Compound	Space group	Functional	Remark	Result
RbAcZnTe₃	P2₁/m, no. 11	r²SCAN+rVV10	-	average Bader charge of Rb 0.81 e; average Bader charge of Zn 0.56 e; average Bader charge of Ac 1.90 e; average Bader charge of Te -1.09 e
NaPu₂Te₃	Immm, no. 71	HSE06	-	theoretical band gap in one spin channel 2.41 eV
C₇H₁₈N₂	Cmc2₁, no. 36	r²SCAN+rVV10	-	dNN(H–N) 1.02 angstrom; dNN(C–H) 1.10 angstrom
cubic MnZrF₆	-	r²SCAN+U shifted to the HSE06 gap	-	long-wavelength index of refraction 1.43; electronic contribution to the dielectric constant 2.04; n at 589 nm 1.44; reciprocal dispersive power 65; threshold energy for direct absorption of 1 per micrometer 7.12 eV; theoretical absorption onset relative to the band gap 1.22 eV
MgZn(SO₄)₂	P2₁/c, no. 14	r²SCAN	-	bulk modulus 76 GPa
LaCuZn2	F-43m	r²SCAN	-	reflectivity (450 nm) 51 %; reflectivity (550 nm) 62 %; reflectivity (633 nm) 69 %; reflectivity (650 nm) 70 %
Nb₂V₃Rh	P6₃/mmc, no. 194	r²SCAN	-	ωp 3.04 eV; root-mean-square Fermi velocity 2.45 ×10⁵ m/s; ρλ 14.3 ×10⁻¹⁶ Ω m²; smallest principal plasma frequency 2.47 eV; largest principal plasma frequency 3.94 eV; product of bulk resistivity and mean free path (ρ0λ) along the optimal axis 8.77 ×10⁻¹⁶ Ω m²
SnCO₃	Pnma, no. 62	r²SCAN+rVV10	elastically unstable	density 4.35 g/cm³
FrAsBrF₃	C2/m, no. 12	r²SCAN	-	electron mass parallel to the b-axis 1.5 m0; me* at 6° from the ab-plane normal 2.3 m0; effective electron mass at 6° to the a direction 6.2 m0
Ag₄S₂F₃	C2/c, no. 15	r²SCAN	-	elastic tensor component C44 3.3 GPa; elastic tensor component C55 12.0 GPa; elastic tensor component C66 9.9 GPa; elastic tensor component C15 -3.2 GPa; elastic tensor component C25 -3.1 GPa; elastic tensor component C35 -4.2 GPa
Ca5LaS6	C2/m	r²SCAN	-	ρλ product along the least favorable axis 42.5 ×10⁻¹⁶ Ω m²
Tl2NpPuSe4	P2/m	r²SCAN+rVV10	-	volume 30 Å³/atom